When CaHgO₂ [P6₃/mmc, no. 194] is calculated with MACE-MPA-0 (machine-learned potential) (remark: without LO-TO splitting), the highest-frequency Γ mode without LO–TO splitting is 741 cm⁻¹.
When CaLa₂PdPt₂Sn₃ [Amm2, no. 38] is calculated with PET-OMat-S (machine-learned potential) (remark: without LO-TO splitting), the highest-frequency Γ mode without LO–TO splitting is 180 cm⁻¹.